Compound & Symmetry & Functional & Alloy formation enthalpy from the P4/nmm parent compounds ZrNH and TiNH [meV atom⁻¹] \\
\hline
TiZrN₂H₂ & P4mm, no. 99 & LDA & 24.93 \\